Simulation summary

We ran r2SCAN with semicore states on a Ga atom (bonded to 5 O at 1.88 to 2.03 Å) in amorphous oxide of Ga and Zn in the atomic ratio 5:1 (melt-quench model no. 8, without defects) (remark: such values missed their lab check; a learned potential made the glass) and found that its quadrupole coupling C_Q of ⁷¹Ga is 8.3 MHz.

When a Ga atom (bonded to 4 O; 2.06 Å from the defect) at an O vacancy (charge +2; the missing O was bonded to 1 In and 2 Ga; nearest metals Ga at 2.1 Å, In at 2.3 Å, Ga at 3.1 Å, Ga at 3.5 Å and In at 3.6 Å) in amorphous oxide of In and Ga in the atomic ratio 1:5 is calculated with LAK on r2SCAN geometries (remark: such values missed their lab check; a learned potential made the glass; the sign means little, as η is near 1), the quadrupole coupling C_Q of ⁷¹Ga is -23.3 MHz.